We ran PBEsol on rescaled r2SCAN geometries on a free-standing (110) nanofilm (thickness 1.12 nm) of molybdenum (space group Im-3m) (thickness: 5 atomic layers, top-side adsorbate: ordered F at 7.1 atoms/nm², temperature: 300 K, transport direction: [001]) (remark: not checked against measurements) and found that its ballistic electrical conductance per unit transverse length is 16.0 G₀/nm, its ballistic conductance normalised to cross-sectional area is 1.12 ×10¹⁵ S/m², its ratio of ballistic conductance per cross-sectional area to that of the bulk is 0.853, its ratio of electrical conductivity to that of the bulk for a common constant relaxation time is 0.643 and its ballistic conductance normalized to the clean-film value in the same crystallographic direction is 0.780.
When a free-standing (0001) nanofilm (thickness 4.1 nm) of osmium (space group P63/mmc) (19 ML, T = 300 K, I ∥ [1-100]) is calculated with PBEsol on rescaled r2SCAN geometries (remark: not checked against measurements; a lower magnetic state may have been missed), the ballistic electrical conductance per unit transverse length is 63.0 G₀/nm, the ballistic conductance normalised to cross-sectional area is 1.19 ×10¹⁵ S/m², the ratio of ballistic conductance per cross-sectional area to that of the bulk is 1.05 and the ratio of electrical conductivity to that of the bulk for a common constant relaxation time is 0.979.
We ran RPBE on rescaled r2SCAN geometries on a free-standing (111) nanofilm (thickness 1.24 nm) of copper (space group Fm-3m) (thickness: 6 atomic layers, top-side adsorbate: ordered O at 9 atoms/nm², temperature: 300 K, transport direction: [1-21]) (remark: not checked against measurements; functionals differ widely on its moments) and found that its ballistic electrical conductance per unit transverse length is 13.3 G₀/nm, its ballistic conductance normalised to cross-sectional area is 0.809 ×10¹⁵ S/m², its ratio of ballistic conductance per cross-sectional area to that of the bulk is 0.754, its ratio of electrical conductivity to that of the bulk for a common constant relaxation time is 0.529 and its ballistic conductance normalized to the clean-film value in the same crystallographic direction is 0.758.
We ran PBEsol + non-self-consistent spin-orbit coupling on rescaled r2SCAN geometries on a free-standing 1.11 nm thick (111) film of Ir (space group Fm-3m) (5 atomic layers, with 7.8 N atoms/nm² adsorbed in an ordered layer on the top face, 300 K, current along [1-21]) (remark: not checked against measurements) and found that its ballistic electrical conductance per unit transverse length is 19.6 G₀/nm, its ballistic conductance normalised to cross-sectional area is 1.37 ×10¹⁵ S/m², its ratio of ballistic conductance per cross-sectional area to that of the bulk is 0.714, its ratio of electrical conductivity to that of the bulk for a common constant relaxation time is 0.468 and its ballistic conductance normalized to the clean-film value in the same crystallographic direction is 0.799.
When a free-standing (110) nanofilm (thickness 0.64 nm) of IrAl (space group Pm-3m) (thickness: 3 atomic layers, top-side adsorbate: ordered H at 7.9 atoms/nm², temperature: 300 K, transport direction: [001]) is calculated with r2SCAN (remark: not checked against measurements), the ballistic electrical conductance per unit transverse length is 7.71 G₀/nm, the ballistic conductance normalised to cross-sectional area is 0.941 ×10¹⁵ S/m², the ratio of ballistic conductance per cross-sectional area to that of the bulk is 2.92, the ratio of electrical conductivity to that of the bulk for a common constant relaxation time is 2.26 and the ballistic conductance normalized to the clean-film value in the same crystallographic direction is 0.880.
When a free-standing 0.7 nm thick (10-10) film of Ru (space group P63/mmc) (6 atomic layers, both faces Ru-terminated and cut 0.78 Å above the next layer, with 8.7 N atoms/nm² adsorbed in an ordered layer on the top face, 300 K, current along [0001]) is calculated with PBEsol on rescaled r2SCAN geometries (remark: not checked against measurements; functionals differ widely on its moments), the ballistic electrical conductance per unit transverse length is 6.78 G₀/nm, the ballistic conductance normalised to cross-sectional area is 0.751 ×10¹⁵ S/m², the ratio of ballistic conductance per cross-sectional area to that of the bulk is 0.444, the ratio of electrical conductivity to that of the bulk for a common constant relaxation time is 0.160, the majority-spin fraction of the ballistic conductance is 56 % and the ballistic conductance normalized to the clean-film value in the same crystallographic direction is 0.521.
We ran r2SCAN on a free-standing 0.66 nm thick (111) film of Rh (space group Fm-3m) (3 atomic layers, with 8 N atoms/nm² adsorbed in an ordered layer on the top face, 300 K, current along [1-21]) (remark: not checked against measurements; magnetic here, unlike the bulk, perhaps spuriously; functionals differ widely on its moments; the adsorbed layer is unstable against desorbing as molecules) and found that its width-normalized ballistic conductance at ΔE_F = -0.2 eV is 12.5 G₀/nm, its width-normalized ballistic conductance at ΔE_F = -0.1 eV is 12.2 G₀/nm, its width-normalized ballistic conductance at ΔE_F = +0.1 eV is 11.4 G₀/nm and its width-normalized ballistic conductance at ΔE_F = +0.2 eV is 11.7 G₀/nm.
When a free-standing (111) nanofilm (thickness 1.18 nm) of scandium trialuminide (space group Pm-3m) (thickness: 5 atomic layers, top-side adsorbate: ordered N at 3.5 atoms/nm², temperature: 300 K, transport direction: [10-1]) is calculated with RPBE on rescaled r2SCAN geometries (remark: not checked against measurements), the width-normalized ballistic conductance at ΔE_F = -0.2 eV is 5.40 G₀/nm, the width-normalized ballistic conductance at ΔE_F = -0.1 eV is 5.43 G₀/nm, the width-normalized ballistic conductance at ΔE_F = +0.1 eV is 4.49 G₀/nm and the width-normalized ballistic conductance at ΔE_F = +0.2 eV is 5.07 G₀/nm.
When a free-standing 0.59 nm thick (001) film of NbAs (space group I41md) (4 atomic layers, unlike faces with the top one Nb-terminated, with 8.3 F atoms/nm² adsorbed in an ordered layer on the top face, 300 K, current along the less conductive in-plane <100> axis) is calculated with PBEsol + non-self-consistent spin-orbit coupling on rescaled r2SCAN geometries (remark: not checked against measurements; functionals differ widely on its moments), the width-normalized ballistic conductance at ΔE_F = -0.2 eV is 2.55 G₀/nm, the width-normalized ballistic conductance at ΔE_F = -0.1 eV is 2.02 G₀/nm, the width-normalized ballistic conductance at ΔE_F = +0.1 eV is 2.53 G₀/nm and the width-normalized ballistic conductance at ΔE_F = +0.2 eV is 2.33 G₀/nm.
When a free-standing (111) nanofilm (thickness 3.01 nm) of ruthenium aluminide (space group Pm-3m) (35 atomic layers, Al-terminated on both sides, T = 300 K, transport along [10-1]) is calculated with r2SCAN (remark: not checked against measurements), the width-normalized ballistic conductance at ΔE_F = -0.2 eV is 39.3 G₀/nm, the width-normalized ballistic conductance at ΔE_F = -0.1 eV is 36.5 G₀/nm, the width-normalized ballistic conductance at ΔE_F = +0.1 eV is 31.9 G₀/nm and the width-normalized ballistic conductance at ΔE_F = +0.2 eV is 28.6 G₀/nm.
We ran r2SCAN on a free-standing (111) nanofilm (thickness 3.07 nm) of cobalt disilicide (space group Fm-3m) (30 atomic layers, Si termination top and bottom, bulk-truncated d_12(Si–Co) = 0.77 Å, ordered O adatoms (8.2 nm⁻²) on the top face only, 300 K, I ∥ [10-1]) (remark: not checked against measurements) and found that its ballistic electrical conductance per unit transverse length is 29.6 G₀/nm, its ballistic conductance normalised to cross-sectional area is 0.747 ×10¹⁵ S/m², its ratio of ballistic conductance per cross-sectional area to that of the bulk is 0.936, its ratio of electrical conductivity to that of the bulk for a common constant relaxation time is 0.744 and its ballistic conductance normalized to the clean-film value in the same crystallographic direction is 0.987.
We ran PBEsol on rescaled r2SCAN geometries on a free-standing (101) nanofilm (thickness 1.87 nm) of copper dialuminide (space group I4/mcm) (30 atomic planes, Al termination top and bottom, bulk-truncated d_12(Al–Cu) = 0.34 Å, 300 K, I ∥ [010]) (remark: not checked against measurements) and found that its ballistic electrical conductance per unit transverse length is 14.9 G₀/nm, its ballistic conductance normalised to cross-sectional area is 0.617 ×10¹⁵ S/m², its ratio of ballistic conductance per cross-sectional area to that of the bulk is 0.647 and its ratio of electrical conductivity to that of the bulk for a common constant relaxation time is 0.413.
When a free-standing (110) nanofilm (thickness 2.32 nm) of rhodium aluminide (space group Pm-3m) (11 ML, T = 300 K, I ∥ [1-10]) is calculated with PBEsol on rescaled r2SCAN geometries (remark: not checked against measurements), the ballistic electrical conductance per unit transverse length is 10.6 G₀/nm, the ballistic conductance normalised to cross-sectional area is 0.355 ×10¹⁵ S/m², the ratio of ballistic conductance per cross-sectional area to that of the bulk is 0.840 and the ratio of electrical conductivity to that of the bulk for a common constant relaxation time is 0.730.
When a free-standing (100) nanofilm (thickness 1.82 nm) of tantalum metal (space group Im-3m) (11 ML, T = 300 K, I ∥ [011]) is calculated with r2SCAN (remark: not checked against measurements), the width-normalized ballistic conductance at ΔE_F = -0.2 eV is 32.2 G₀/nm, the width-normalized ballistic conductance at ΔE_F = -0.1 eV is 31.1 G₀/nm, the width-normalized ballistic conductance at ΔE_F = +0.1 eV is 23.5 G₀/nm and the width-normalized ballistic conductance at ΔE_F = +0.2 eV is 21.6 G₀/nm.
We ran PBEsol + non-self-consistent spin-orbit coupling on rescaled r2SCAN geometries on a free-standing (100) nanofilm (thickness 0.88 nm) of cobalt monosilicide (space group P213) (16-atomic-layer slab, Co/Si termination on both sides, each cleaved 0.87 Å above the next Co/Si layer, in-plane current along the less conductive <100> direction at 300 K) (remark: not checked against measurements; functionals differ widely on its moments) and found that its width-normalized ballistic conductance at ΔE_F = -0.2 eV is 3.71 G₀/nm, its width-normalized ballistic conductance at ΔE_F = -0.1 eV is 3.87 G₀/nm, its width-normalized ballistic conductance at ΔE_F = +0.1 eV is 4.79 G₀/nm and its width-normalized ballistic conductance at ΔE_F = +0.2 eV is 4.00 G₀/nm.
When a free-standing (110) nanofilm (thickness 1.21 nm) of nickel monoaluminide (space group Pm-3m) (6 ML, T = 300 K, I ∥ [1-10]) is calculated with r2SCAN (remark: not checked against measurements), the ballistic electrical conductance per unit transverse length is 13.7 G₀/nm, the ballistic conductance normalised to cross-sectional area is 0.875 ×10¹⁵ S/m², the ratio of ballistic conductance per cross-sectional area to that of the bulk is 0.851 and the ratio of electrical conductivity to that of the bulk for a common constant relaxation time is 0.771.
We ran RPBE on rescaled r2SCAN geometries on a free-standing 0.35 nm thick (10-10) film of VSi2 (space group P6222) (5 atomic layers, both faces Si-terminated and cut 0.64 Å above the next Si layer, 300 K, current along [1-210]) (remark: not checked against measurements; functionals differ widely on its moments) and found that its ballistic electrical conductance per unit transverse length is 3.04 G₀/nm, its ballistic conductance normalised to cross-sectional area is 0.668 ×10¹⁵ S/m², its ratio of ballistic conductance per cross-sectional area to that of the bulk is 1.60, its ratio of electrical conductivity to that of the bulk for a common constant relaxation time is 3.07 and its majority-spin fraction of the ballistic conductance is 59 %.
When a free-standing 0.92 nm thick (111) film of Al (space group Fm-3m) (4 atomic layers, 300 K, current along [10-1]) is calculated with r2SCAN (remark: not checked against measurements), the ballistic electrical conductance per unit transverse length is 15.7 G₀/nm, the ballistic conductance normalised to cross-sectional area is 1.32 ×10¹⁵ S/m², the ratio of ballistic conductance per cross-sectional area to that of the bulk is 0.964 and the ratio of electrical conductivity to that of the bulk for a common constant relaxation time is 0.794.
When a free-standing (010) nanofilm (thickness 0.5 nm) of nickel monosilicide (space group Pnma) (3 ML, T = 300 K, I ∥ [100]) is calculated with RPBE on rescaled r2SCAN geometries (remark: not checked against measurements), the ballistic electrical conductance per unit transverse length is 3.66 G₀/nm, the ballistic conductance normalised to cross-sectional area is 0.557 ×10¹⁵ S/m², the ratio of ballistic conductance per cross-sectional area to that of the bulk is 0.874 and the ratio of electrical conductivity to that of the bulk for a common constant relaxation time is 0.495.
When a free-standing 0.64 nm thick (001) film of TiSi2 (space group Fddd) (with a the shortest axis and c the longest, 3 atomic layers, 300 K, current along [1-10]) is calculated with r2SCAN (remark: not checked against measurements), the width-normalized ballistic conductance at ΔE_F = -0.2 eV is 4.42 G₀/nm, the width-normalized ballistic conductance at ΔE_F = -0.1 eV is 4.40 G₀/nm, the width-normalized ballistic conductance at ΔE_F = +0.1 eV is 4.83 G₀/nm and the width-normalized ballistic conductance at ΔE_F = +0.2 eV is 5.19 G₀/nm.
When a free-standing (100) nanofilm (thickness 1.37 nm) of zirconium mononitride (space group Fm-3m) (6 ML, T = 300 K, I ∥ [001]) is calculated with RPBE on rescaled r2SCAN geometries (remark: not checked against measurements), the ballistic electrical conductance per unit transverse length is 15.0 G₀/nm, the ballistic conductance normalised to cross-sectional area is 0.841 ×10¹⁵ S/m², the ratio of ballistic conductance per cross-sectional area to that of the bulk is 0.816 and the ratio of electrical conductivity to that of the bulk for a common constant relaxation time is 0.760.
We ran r2SCAN on rescaled PBEsol geometries on a free-standing (110) nanofilm (thickness 0.8 nm) of cobalt aluminide (space group Pm-3m) (thickness: 4 atomic layers, top-side adsorbate: ordered O at 8.9 atoms/nm², temperature: 300 K, transport direction: [1-10]) (remark: not checked against measurements) and found that its ballistic electrical conductance per unit transverse length is 3.97 G₀/nm, its ballistic conductance normalised to cross-sectional area is 0.385 ×10¹⁵ S/m², its ratio of ballistic conductance per cross-sectional area to that of the bulk is 1.02, its ratio of electrical conductivity to that of the bulk for a common constant relaxation time is 0.429 and its ballistic conductance normalized to the clean-film value in the same crystallographic direction is 0.650.
When a free-standing 1.11 nm thick (0001) film of MoP (space group P-6m2) (7 atomic layers, both faces Mo-terminated, with 5.5 N atoms/nm² adsorbed in an ordered layer on the top face, 300 K, current along [11-20]) is calculated with PBEsol + non-self-consistent spin-orbit coupling on rescaled r2SCAN geometries (remark: not checked against measurements), the width-normalized ballistic conductance at ΔE_F = -0.2 eV is 7.37 G₀/nm, the width-normalized ballistic conductance at ΔE_F = -0.1 eV is 6.98 G₀/nm, the width-normalized ballistic conductance at ΔE_F = +0.1 eV is 6.14 G₀/nm and the width-normalized ballistic conductance at ΔE_F = +0.2 eV is 5.12 G₀/nm.
We ran r2SCAN on rescaled PBEsol geometries on a free-standing 0.69 nm thick (100) film of Co (space group Fm-3m) (4 atomic layers, 300 K, current along [001]) (remark: not checked against measurements; a lower magnetic state may have been missed) and found that its ballistic electrical conductance per unit transverse length is 11.7 G₀/nm, its ballistic conductance normalised to cross-sectional area is 1.29 ×10¹⁵ S/m², its ratio of ballistic conductance per cross-sectional area to that of the bulk is 1.02, its ratio of electrical conductivity to that of the bulk for a common constant relaxation time is 0.987 and its majority-spin fraction of the ballistic conductance is 45 %.